Simulation summary

compound	symmetry	theory	remark	formation energy referenced to the I4/m phases of K2LiScBr6 and K2LiScI6 [meV atom⁻¹]
monoclinic ScLiK2I3Br3	Cm	r2SCAN50	doubtful: it includes the strain energy of another functional's geometry	1.821